First-principles data

crystal	case	method	remark	result
reaction of Ti(CH₃CH(CH₃)O)(NH)* with H* to form Ti(NH)* and CH₃CH(CH₃)OH* on N/Ti-terminated TiN(100)	-	RPBE//rev-vdW-DF2	this method puts whole depositions too far uphill	ΔE_rxn (species adsorbed separately) 1.72 eV
reaction Al(Me-amd)* → Al* + Me-amd* on Al/Co-terminated CoAl(110)	Me-amd: N,N'-dimethylacetamidinate	rev-vdW-DF2	this method puts whole depositions too far uphill	ΔE_rxn (species adsorbed separately) 0.58 eV
amorphous SiO2 with 4.1 OH per nm²	reaction Ru(PhEt)(Et-chd) → Ru(PhEt)* + Et-chd (Ru(PhEt)(Et-chd) = (1-ethyl-1,4-cyclohexadiene)(ethylbenzene)ruthenium) at a full inhibitor layer of butylphosphonic acid (bound by BuPO3H2 + OH* → PC4H10O3* + H2O; 3.4 per nm²), 1.45 nm² cell	HSE06-D3(BJ)//r2SCAN+rVV10	not checked against measurements; a spectator ligand has slipped on or left its metal; one patch of a glass that a learned potential made; the slab has a lower form	reaction energy from the separated reactants to the separated products 3.52 eV
clean (110) surface of molybdenum	reaction [C6H5N]H* + Mo(NtBu)2(NMe2)2 → [C6H5N]Mo(NtBu)2(NMe2)* + HNMe2 (Mo(NtBu)2(NMe2)2 = bis(tert-butylimido)bis(dimethylamido)molybdenum) at a full inhibitor layer of aniline (bound by aniline → C6H6N* + ½ H2; 2.6 per nm²), 1.54 nm² surface unit cell	rev-vdW-DF2//r2SCAN+rVV10	not checked against measurements	energy change of reaction from isolated reactants to adsorbed products 0.52 eV; reaction energy from the separated reactants to the separated products -0.34 eV
clean (0001) surface of ruthenium	reaction Ru(EtCp)2 → C14H17Ru* + H* (by C-H scission; Ru(EtCp)2 = bis(ethylcyclopentadienyl)ruthenium) at a full inhibitor layer of isopropanol (bound by iPrOH → C3H7O* + ½ H2; 3.8 per nm²), less one molecule per cell,, 1.57 nm² surface unit cell	r2SCAN+rVV10	not checked against measurements; the inhibitors move aside, over an unknown barrier	energy change of reaction from isolated reactants to adsorbed products -0.13 eV
the reaction NO* → N* + O* on Al-terminated θ-CuAl2(001)	-	RPBE//rev-vdW-DF2	not checked against measurements	ΔE_rxn (species adsorbed separately) -3.51 eV
CF₃C(O)₂CHC(O)CF(O)O(a) → CF₃C(O)₂CHC(O)CFO(a) + O(a) on the Cu(111) facet	-	r2SCAN+rVV10//rev-vdW-DF2	not checked against measurements	ΔE_rxn (species adsorbed separately) -0.47 eV
NiAl(110) with 1.1 Br per nm² on the terrace	etch step *AlBr + *Br → AlBr2(g) (the Al is an adatom, and takes Br from the terrace), surface unit cell of 0.92 nm²	rev-vdW-DF2//r2SCAN+rVV10	not checked against measurements; the open-shell product is less sure	net reaction energy after product desorption 2.74 eV; E_des of the gaseous product 2.95 eV
amorphous Si₃N₄ surface with 4.3 NH₂ nm⁻² and 4.3 NH nm⁻²	reaction [C4H10O3Si]H* + HfCp(NMe2)3 → [C4H10O3Si]Hf(C5H5)(NMe2)2* + HNMe2 (HfCp(NMe2)3 = (cyclopentadienyl)tris(dimethylamido)hafnium) at a full inhibitor layer of butyltrihydroxysilane (bound by Si(nBu)(OH)3 + NH2* → SiC4H11O3* + NH3; 3.4 per nm²), 1.16 nm² surface unit cell	r2SCAN+rVV10	not checked against measurements; its edge-sharing tetrahedra may be unusually reactive; one patch of a glass that a learned potential made; the slab has a lower form	energy change of reaction from isolated reactants to adsorbed products -0.53 eV
reaction Ta((CH3)3CNH2)N* → TaN* + (CH3)3CNH2* on N-terminated ε-TaN(10-11)	-	optB88-vdW//rev-vdW-DF2	this method puts whole depositions too far uphill	ΔE_rxn (species adsorbed separately) -0.19 eV
unmodified anatase TiO₂(101)	etch step *TiCl + HCl(g) → *TiCl-Cl + H (on 1 O) (HCl splitting its H-Cl bond; once the site has reacted with 1 HCl), surface unit cell of 1.16 nm²	ωB97M-V//r2SCAN+rVV10	not checked against measurements; other bonds change too; the product isn't quite the equation's	ΔE from the separated reactants to the product -1.07 eV
fluorinated bixbyite In2O3(111), with 3.4 bridging F per nm²	etch step HBr(g) → Br (on 3 In) + H (on 1 O) (HBr splitting its H-Br bond, starting over In and O), 1.78 nm² cell	r2SCAN+rVV10	not checked against measurements	reaction energy ΔEr (product relative to isolated reactants) -2.02 eV
Re(0001) with 1.0 F per nm² on its terrace	etch step *Re + *F → ReF(g) (the Re is an adatom, and takes F from the terrace), 1.05 nm² cell	RPBE//r2SCAN+rVV10	not checked against measurements	surface reaction energy before product desorption -1.33 eV
the reaction Al(C2H5)2(acac)* → Al(C2H5)2* + acac* on Al/Rh-terminated RhAl(110)	acac: acetylacetonate	RPBE//rev-vdW-DF2	this method puts whole depositions too far uphill	ΔE_rxn (species adsorbed separately) 0.44 eV
(2×1)-reconstructed Si(100) carrying one H on every dimer atom	etch step (*Ge)(*Si)(*SiH)SiH + H(g) → (*Ge)(*SiH)SiH2 + *Si• (H• breaking the Si-Si back bond; Ge in place of one of the site's Si neighbours), surface unit cell of 1.18 nm²	HSE06-D3(BJ)//r2SCAN+rVV10 with a CCSD(T) cluster correction	not checked against measurements	ΔE from the separated reactants to the product -0.93 eV
a-Al₂O₃ (7.2 OH/nm²)	reaction [C2H5O]* + HfCl4 → Cl* + [C2H5O]HfCl3 at a full inhibitor layer of ethanol (bound by EtOH + OH* → C2H5O* + H2O; 5.4 per nm²), 1.11 nm² surface unit cell	optB88-vdW//r2SCAN+rVV10	not checked against measurements; one patch of a glass that a learned potential made; the slab has a lower form	reaction energy from the separated reactants to the separated products -0.26 eV
bare W(110)	reaction [C2H5S]* + HfCl4 → Cl* + [C2H5S]HfCl3 at a full inhibitor layer of diethyl disulfide (bound by Et2S2 → 2 C2H5S*; 2.7 per nm²), 1.48 nm² cell	optB88-vdW//r2SCAN+rVV10	not checked against measurements	energy change of reaction from isolated reactants to adsorbed products -0.34 eV; reaction energy from the separated reactants to the separated products 0.95 eV
reaction SiN* → N* + Si* on Si-terminated NbSi₂(10-12)	-	rev-vdW-DF2	not checked against measurements; the surface itself rearranges	ΔE_rxn (species adsorbed separately) 0.45 eV
splitting of an adsorbed H₂ molecule into 2 H adatoms on H-precovered Rh(111), initial H coverage 13.9 nm⁻²	1.01 nm² surface supercell	RPBE//rev-vdW-DF2	not checked against measurements	ΔE_rxn (species adsorbed separately) -0.71 eV
a-HfO₂ (6.7 OH/nm²)	reaction O-H* + Hf(NMe2)4 → O-Hf(NMe2)3* + HNMe2 (Hf(NMe2)4 = tetrakis(dimethylamido)hafnium) at a full inhibitor layer of butylamine (bound by BuNH2 + OH* → C4H10N* + H2O; 4.2 per nm²), 1.19 nm² surface unit cell	optB88-vdW//r2SCAN+rVV10	not checked against measurements; a surface atom is drawn up, over an unknown barrier; one patch of a glass that a learned potential made	energy change of reaction from isolated reactants to adsorbed products 0.75 eV; reaction energy from the separated reactants to the separated products 0.73 eV
F-doped silicon oxide (SiOF) with 7 at.% F (amorphous Si₃₆F₈O₆₈ model)	reaction Si-F + HF → Si-F + HF of one molecule with one Si-F bond, for one representative 1.58 Å bond, attacked Si with Si–F 1.58 Å and Si–O 1.60, 1.61 and 1.61 Å, leaving F bonded to 1 Si	r2SCAN on r2SCAN+rVV10 geometries	the same calculation in r2SCAN+rVV10 missed its lab check on reaction energies; the glass is a bond-switching model; an exchange, so it measures only a rearrangement of the glass	reaction energy (relative to the gas-phase molecule and pristine glass, by-product in the gas phase, negative if exothermic) 0.00 eV
the reaction C2H5* → CH3CH* + H* on Si-terminated TiSi(210) (axes b < c < a)	-	r2SCAN+rVV10//rev-vdW-DF2	not checked against measurements	ΔE_rxn (species adsorbed separately) -0.27 eV
organosilica glass (SiCOH) with Si:CH3 = 3:2 (model composition Si₂₇C₁₈O₄₅H₅₄)	reaction Si-O + CH3OH → Si-OCH3 + H-O of one molecule with one Si-O bond, search over bonds of this kind, lowest result	r2SCAN on r2SCAN+rVV10 geometries	the same calculation in r2SCAN+rVV10 missed its lab check on reaction energies; the glass is a bond-switching model	energy of reaction from the separated gas molecule and glass, negative when energetically favored -0.27 eV
*SiHF → *SiH + *F on the Co/Si-terminated CoSi(100) facet	-	r2SCAN+rVV10//rev-vdW-DF2	not checked against measurements; the slab's lower magnetic state isn't used	ΔE_rxn (species adsorbed separately) 0.49 eV
CH₃CH₂CH₃(a) → CH₃CH₂CH₂(a) + H(a) on the Ir(211) facet	-	r2SCAN+rVV10//rev-vdW-DF2	not checked against measurements	ΔE_rxn (species adsorbed separately) -0.94 eV
otherwise Cl-covered Si(001)-2×1 with rebonded SB steps	reaction Br* + H* → HBr(g) (recombinative desorption) at two neighbouring rebonded atoms at a step's foot (Si-Br and Ge-H), 4.73 nm² cell	HSE06-D3(BJ)//r2SCAN+rVV10	not checked against measurements	reaction energy including product desorption 2.94 eV; ΔE_rxn (adsorbed products, before desorption) 2.26 eV; product desorption energy 0.69 eV
amorphous SiBCN with 8% H (modelled as Si28B24N54C8H10)	reaction B-N + HF → B-F + H-N of one molecule with one B-N bond, at one 1.46 Å bond picked as typical, with the attacked B bonded to 3 N, and the leaving N to 1 B and 2 Si at angles of 81° and 83° to the bond	PBE0-D3(BJ) on r2SCAN+rVV10 geometries	the same calculation in r2SCAN+rVV10 missed its lab check on reaction energies; the glass is a bond-switching model; other bonds change too; this glass's gap and easiest reactions may be those of defects	energy of reaction from the separated gas molecule and glass, negative when energetically favored -1.20 eV
AlN(0001) with 3/4 ML NH₂ and 1/4 ML NH₃ on the top-layer Al atoms	reaction NH2* + AcOH → OAc* + NH3 (AcOH = acetic acid), 1.00 nm² surface unit cell	r2SCAN+rVV10	not checked against measurements; the polar slab has an unscreened field	energy change of reaction from isolated reactants to adsorbed products -0.94 eV; reaction energy from the separated reactants to the separated products -0.65 eV; by-product desorption energy 0.29 eV
the reaction CoCp(CO)2* + O* → Co(cyclo[CCHCHCHCH])(CO)2* + OH* on Co(0001)	-	RPBE//rev-vdW-DF2	this method puts whole depositions too far uphill	ΔE_rxn (species adsorbed separately) 0.71 eV
fluorinated (010)-oriented beta-phase Ga₂O₃, fluorine areal density 11.6×10¹⁴ cm⁻²	ligand transfer F* + GaCl3 → Cl* + GaFCl2, which hands Cl to a top Ga atom (originally bonded to 3 F and 2 O), surface unit cell of 1.37 nm²	ωB97M-V//r2SCAN+rVV10	not checked against measurements; the ligand ends on another atom; the surface is metastable, as it has a lower form	reaction energy from the separated reactants to the separated products -0.01 eV; E_des of the gaseous product 1.48 eV
*CH₃CNCH → *CH₂CNCH + *H on the Al/Ir-terminated IrAl(110) facet	-	r2SCAN+rVV10//rev-vdW-DF2	not checked against measurements	ΔE_rxn (species adsorbed separately) 0.17 eV
surface decomposition of CH₃C(CH₂)(CH₃)N* to CH₃C(CH₂)CH₃* + N* on the Si termination of tetragonal-phase WSi₂(112)	-	optB88-vdW//rev-vdW-DF2	not checked against measurements	ΔE_rxn (species adsorbed separately) 0.07 eV